With ωB97M-V/C-PCM//B3LYP-D4, we obtain for the cleavage of the Sn–O bond by H3PO4 in water for the Sn(OH)3-OSn(OH)3 cluster model of SnO2 (3 added explicit waters, c(etchant) = 1 mol/L, via initial addition of the new group to the metal) (remark: this method missed its lab check; the vibrations don't confirm a saddle; includes the metal's uptake of water; the metal may hold too few waters; forms with a further bridge, which can be much lower, were left out) a Gibbs energy of the first transition state relative to the separated reactants (Sn-O forms and H transfer, 25 °C) of -73.5 kJ/mol.

With ωB97M-V/C-PCM//B3LYP-D4, we obtain for Ge–Si bond cleavage in Ge(SiH3)(OH)F-SiH3 (a cluster model of SiGe) by F⁻ in aqueous solution (extra explicit waters: 3, etchant: 1 M, mechanism: associative) (remark: this method missed its lab check; no saddle was found, so a constrained structure stands in for it) a Gibbs energy of the first transition state relative to the separated reactants (Ge-F forms, 25 °C) of 33.0 kJ/mol.